HSE06 predicts that neutral Al_Co (site 1 of 2) in intermetallic Co₂NiAl (space group #119) (relative to the pure elements, supercell of 32 atoms) (remark: doubtful: it includes the strain energy of another functional's geometry) has a formation energy E_f of 0.02 eV.